DFT results

When the gas-phase reaction Si(CH3)2(N(CH3)2)2 + SiH3NHSiH3 → Si(CH3)2(N(CH3)2)(N(SiH3)2) + HN(CH3)2 (second reactant: a molecular model of an imide bridge; surface modeled: silicon nitride) is calculated with ωB97X-D3(BJ), the length of the reacting Si–N bond in the first reactant is 1.73 Å, the Si–N Mayer bond order in the first reactant (reacting bond) is 1.09, the net charge on the Si atom in reactant 1 by Hirshfeld partitioning is 0.43 e, the second reactant's reacting H–N bond length is 1.01 Å and the MBO of the reacting H–N bond in reactant 2 is 0.91. When the prereaction complex for gas-phase formation of SiH₂ClN(CH₃)₂ and H₂ from SiH₃N(CH₃)₂ and HCl by protonolysis (singlet spin state) is calculated with PW6B95-D3(BJ)//ωB97X-D3(BJ) (remark: not checked against measurements), the H − H(separated reactants) at 298 K is -27.3 kJ/mol.